Calculated properties

optB88-vdW//rev-vdW-DF2 gives cyclo[C(CHCH2)CCHCHCH]* + O* → cyclo[C(CHCH2)CCCHCH]* + OH* on Ru(10-15) (remark: not checked against measurements) a reaction energy with each species adsorbed separately of 0.37 eV.
optB88-vdW//r2SCAN+rVV10 gives the reaction O-H* + Si(nBu)(OH)3 → O-Si(nBu)(OH)2* + H2O (Si(nBu)(OH)3 = butyltrihydroxysilane) on amorphous SiO2 surface with an OH density of 4.1 nm⁻² (1.45 nm² cell) (remark: not checked against measurements; one patch of a glass that a learned potential made; the slab has a lower form) a final-state energy with products adsorbed, relative to reactants at infinite separation of -1.63 eV, a reaction energy from the separated reactants to the separated products of -0.98 eV, an energy of the separated products relative to the separated reactants, with surface annealing of -1.15 eV and a by-product desorption energy of 0.65 eV.
RPBE//rev-vdW-DF2 predicts that AlI* → Al* + I* on Mo(321) (remark: this method puts whole depositions too far uphill) has a reaction energy with each species adsorbed separately of -0.29 eV.
rev-vdW-DF2//r2SCAN+rVV10 gives the reaction RuCpEt(CO)2 → C9H9O2Ru* + H* (by C-H scission; RuCpEt(CO)2 = dicarbonyl(cyclopentadienyl)(ethyl)ruthenium) on pristine C54-TiSi2(001) (1.57 nm² cell) (remark: not checked against measurements; the product is barely a minimum; the slab has a lower form) a final-state energy with products adsorbed, relative to reactants at infinite separation of -1.84 eV.
optB88-vdW//rev-vdW-DF2 predicts that decomposition of adsorbed CH3N(CH3)CHC(CH3)(O)O to adsorbed CH3N(CH)CH3 and adsorbed CH3C(O)O on the Cu(111) surface (remark: not checked against measurements) has a reaction energy with each species adsorbed separately of -0.50 eV.
RPBE//rev-vdW-DF2 gives the reaction BN(C(CH3)(NCH3))(CH3)* → Me-amd* + B* on Ir(111) (Me-amd: N,N'-dimethylacetamidinate) (remark: not checked against measurements) a reaction energy with each species adsorbed separately of 1.11 eV.